* CaAg5P (P4/nmm), compare: mixture: PBEsol against the same mixture energy in PBEsol above the mixture of its competing phases 49 meV per atom
* CaMgPb2 (Fm-3m), compare: mixture: PBEsol against the same mixture energy in PBEsol above the mixture of its competing phases 53 meV per atom
* NiHg (Pm-3m), compare: mixture: PBEsol against the same mixture energy in PBEsol above the mixture of its competing phases 140 meV per atom
* CdCN2 (R-3m), compare: mixture: PBEsol against the same mixture energy in PBEsol above the mixture of its competing phases 72 meV per atom